{"formula": "am-InGaZnO4", "case": "O atom (neighbours Ga at 1.79 Å (which has 3 O), Zn at 1.93 Å (5 O), Zn at 2.06 Å (6 O); 2.81 Å from the defect) at an O vacancy (charge +1; the missing O was bonded to 1 In, 1 Ga and 2 Zn; nearest metals Ga at 1.9 Å, Zn at 2.2 Å, Zn at 2.3 Å, In at 2.4 Å and Zn at 3.3 Å)", "xc": "HSE06 on r2SCAN geometries", "remark": "a learned potential made the glass; it may ionize in a larger cell; this form is never the stable one in HSE06", "integrated s spin density within the atom's PAW sphere [electrons]": 0.005, "p component of the local spin magnetization in the PAW sphere [electrons]": 0.044}